Simulation summary

Crystal; Space group; System; Method; Resistivity from phonons at 300 K (in the basal plane) [μΩ cm]; Resistivity from phonons at 300 K (along c) [μΩ cm]; Electron-phonon coupling constant λ; Electrons' mean free path at 300 K [nm]; lab value
W; #229; +0.5% uniaxial strain along [111]; DFT (r2SCAN); 5.024; 5.072; 0.255; 19.41; "unstrained W (Im-3m): resistivity 5.3 μΩ cm, electron–phonon coupling constant 0.29 (empirical value); unstrained W (bcc, Im-3m): resistivity 5.3 μΩ cm (273 K)"
CdAg; #166; -; DFT (r2SCAN); 4.316; 4.187; 0.295; 22.82; CdAg (Pm-3m): resistivity 6.6 μΩ cm (298 K)